Computed values

[r2SCAN+rVV10] chalcopyrite magnesium germanium arsenide: formation energy E_f of the most favorable swap defect between two different elements = 1.24 eV
[r2SCAN+rVV10] YScAl (Cmcm, orthorhombic), (031)-oriented surface: vacuum work function = 3.23 eV
[DFT-r2SCAN] Sc18Mo2PoO36 (P-3, trigonal), (0001)-oriented surface: specific surface energy = 0.89 J/m2
[r2SCAN+rVV10] Bi4Te5S (Cm), (100) surface: specific surface energy = 0.15 J/m2
[DFT-r2SCAN] TmAuW2O8 (P2/c, monoclinic): ρ = 9.30 g cm⁻³, energy relative to the most stable decomposition products = 119 meV/atom
[r2SCAN+rVV10] Cu2GaAlTe4 (I-4), neutral Te vacancy, Te-rich: defect formation enthalpy ΔH_f = 2.96 eV
[r2SCAN, harmonic] ordered CaSn0.9375Si0.0625O3 (P-1, triclinic): r2SCAN frequency of the lowest optical mode at Γ (negative values denote imaginary frequencies) = 95 1/cm, highest q = 0 phonon frequency from the analytic part of the r2SCAN dynamical matrix = 745 1/cm, lowest r2SCAN phonon frequency at zone-boundary points q = G/2 (negative if imaginary) = 73 1/cm, r2SCAN most negative phonon frequency (0 if no imaginary modes) = 0 1/cm, maximum phonon frequency (r2SCAN) = 745 1/cm, average phonon frequency (r2SCAN) = 342 1/cm
[DFT-r2SCAN] TiAl2Si (I4/mmm, tetragonal): modulus of rigidity = 93 GPa, modulus of elasticity = 224 GPa
[PET-MAD] Y3BiTe2 (Immm), temperature: 1200: CTE anisotropy Δα (max − min over a, b and c) between 300 K and 1200 K, from MD using a universal MLIP = 1.8 10⁻⁶/K
[r2SCAN+rVV10] BaRhAs2 (Cmcm): ρ = 7.19 g cm⁻³, energy relative to the most stable decomposition products = 39 meV/atom, cohesive energy (E_coh) = 4.48 eV per atom, density of states at the Fermi energy = 0.45 per eV per atom
[DFT-r2SCAN] Nb3Mo2Ru (P4/mmm, tetragonal), (101)-oriented surface: specific surface energy = 2.94 J/m2
[DFT-HSE06] Tl4CaCl6 (R-3c): calculated direct gap E_g^dir = 4.52 eV